SrLa2MnAl2O9 [I4/mmm] by hybrid DFT (HSE06) → calculated direct band gap 3.50 eV, theoretical density 6.32 g/cm³, energy relative to competing phases 2 meV/atom
VSe [R-3m] by r2SCAN+rVV10 → calculated band-gap energy 0.9 eV
Ca2MgMn2P2O2 [I4/mmm] by DFT (r2SCAN) → net spin moment 0.0 μB per atom
Pb4Fe3InO4(BO3)4 [P-1] by r2SCAN+U+rVV10 → modulus of elasticity in shear 36 GPa, Young's modulus 94 GPa
Pb3O2 [P4/nmm] by r2SCAN+rVV10 → formation energy -1.0 eV per atom
CoAlB [Pmmm] by DFT (r2SCAN) → formation energy -0.3 eV per atom
Zr3Si [I-4] by revTPSS → average volume per atom 20 A^3/atom
ScNiC2 [Amm2] by DFT (r2SCAN) → average volume per atom 11 A^3/atom
MgCr(CO3)2 [I4/mcm] by r2SCAN+U+rVV10 → average volume per atom 11 A^3/atom
MgGa2SnO6 [P-1] by DFT (r2SCAN) → average volume per atom 11 A^3/atom
Ba2GaSi2O7Cl [P4bm] by hybrid DFT (HSE06) → average volume per atom 15 A^3/atom
SrCuIn5 [P4/nmm] by DFT (r2SCAN) → theoretical density 6.57 g/cm³, energy relative to competing phases 80 meV/atom, crystal binding energy relative to isolated atoms 2.76 eV per atom, density of states at the Fermi level 0.40 per eV per atom
CrRhSn2 [Amm2] by DFT (r2SCAN) → net spin moment 0.1 μB per atom
Fe24BP11 [P-62m] by DFT (r2SCAN) → max. atomic moment 2.62 Bohr magnetons, magnetisation μ_0M 1.19 T, magnitude of the spin polarization at the Fermi level 43 %, energy of the lowest non-ferromagnetic order relative to the ferromagnetic state 7 meV per magnetic atom
YPd3Bi3 [P63mc] by r2SCAN+rVV10 → calculated band-gap energy 0.0 eV
Mg2MoO4 [Fd-3m] by r2SCAN+U → max. atomic moment 1.03 Bohr magnetons, magnetisation μ_0M 0.00 T, energy of the lowest non-ferromagnetic order relative to the ferromagnetic state -1 meV per magnetic atom
Fe2Rh [I4/mmm] by DFT (r2SCAN) → average volume per atom 13 A^3/atom
SiP2N4S [Pmmn] by r2SCAN+rVV10 → net spin moment 0.0 μB per atom
ScZrTa3C5 [I4mm] by DFT (r2SCAN) → net spin moment 0.0 μB per atom
MgFeGa [P4122] by DFT (r2SCAN) → formation energy -0.1 eV per atom
Hf4FeC3 [P63/mmc], double counting: fixed, bands: r2scan, kelvin: 600 by r2SCAN+DMFT at 600 K with a fixed double counting, paramagnetic → paramagnetic DMFT band gap 0.0 eV, largest long-lived local moment along one axis in paramagnetic DMFT 0.91 Bohr magnetons, largest instantaneous local magnetic moment along one axis from DMFT 1.93 Bohr magnetons
Ca5ZnO6 [C2/m] by derived from AFQMC on cohesion (with the RPA's size correction) → correlation contribution to E_coh 1.77 eV per atom
MnIrBe2 [Fm-3m] by DFT (r2SCAN) → modulus of elasticity in shear 115 GPa, Young's modulus 287 GPa
CaCuF4 [I4/mcm] by r2SCAN+U → max. atomic moment 0.79 Bohr magnetons, magnetisation μ_0M 0.00 T, energy of the lowest non-ferromagnetic order relative to the ferromagnetic state -1 meV per magnetic atom
Na2CoAlO4 [Imma] by DFT (r2SCAN) → average volume per atom 9 A^3/atom
Na4Li7Cu3SnTe9 [C2221] by DFT (r2SCAN) → theoretical density 4.42 g/cm³, energy relative to competing phases 60 meV/atom, crystal binding energy relative to isolated atoms 2.92 eV per atom
LiScTe2 [P-3m1] by r2SCAN+rVV10 → average volume per atom 26 A^3/atom
AgCuI2 [I-42d], (1 0 2) surface plane by r2SCAN+rVV10 → IP 5.4 eV
BeWO4 [I41/amd] by DFT (r2SCAN) → average volume per atom 9 A^3/atom
Cu3Nb2N3S [P63/mmc] by r2SCAN+rVV10 → theoretical density 6.57 g/cm³, energy relative to competing phases 265 meV/atom, crystal binding energy relative to isolated atoms 5.31 eV per atom, density of states at the Fermi level 0.26 per eV per atom
ZrSnS4 [P3m1] by r2SCAN+rVV10 → formation energy -1.2 eV per atom
Ba2Sr2BeO5 [P21/m] by DFT (r2SCAN) → net spin moment 0.0 μB per atom